First-principles data

1. 3C-carborundum, iridium substituting for silicon (IrSi): HSE06 minimum Ir–C interatomic distance in charge state +1 1.97 angstrom, Ir displacement from the ideal lattice site, charge state +1 0.01 angstrom, minimum Ir–C interatomic distance in charge state 0 1.99 angstrom, Ir displacement from the ideal lattice site, charge state 0 0.01 angstrom